Simulation summary

Compound; Symmetry; Case; Method; Work function [eV]
Cu2NCl (100) surface; C2, monoclinic; 7.1 Å thin film; DFT-PBEsol; 5.47